DFT results

amorphous SiO2 with 4.1 OH per nm², tetrakis(dimethylamido)hafnium adsorbed on a full inhibitor layer of trimethoxy(propyl)silane (bound by Si(nPr)(OMe)3 + H* → SiC5H13O2* + CH4O; 2.8 per nm²), 1.45 nm² cell by transition-state theory on HSE06-D3(BJ)//r²SCAN+rVV10 (remark: not checked against measurements; one patch of a glass that a learned potential made; the slab has a lower form; with estimated vibrations) → log10 k_des (k_des in s⁻¹) for desorption of the intact molecule at 150 °C 11.7